Simulation summary

| crystal | system | method | remark | calculated band gap (counting any defect levels) [eV] |
|---|---|---|---|---|
| wurtzite Al0.75Sc0.25N with Ca on 4.17% of the cation sites and O on 4.17% of the anion sites | stress-free, one quasi-random Al34Sc12Ca2N46O2 cell | HSE06 on r²SCAN+rVV10 geometries | this method missed its lab check | 4.4 |